Simulation summary

According to DFT (PBEsol), (111)-twinned MnP-type NiSi with Ni replaced by Al at the twin boundary (0.88 solute atoms per nm²) (remark: not checked against measurements) has a segregation energy relative to the equivalent site in bulk NiSi (negative if bound), most stable site of -1.40 eV.